r2SCAN gives NbFeSn in F-43m an on-site magnetic moment m_Nb of -0.55 Bohr magnetons and an on-site magnetic moment m_Fe of 1.79 Bohr magnetons.